Computed values

compound & symmetry & case & theory & E$_{strain}$ [meV atom⁻¹] & mean in-plane normal stress in the tension-positive convention [GPa] \\
\hline
cadmium zinc sulfide (CdZn$_2$S$_3$) & I$\bar{4}$m2 & +1% biaxial strain parallel to (001) & PET-OMat-S (machine-learned potential) & 0.979 & 0.705 \\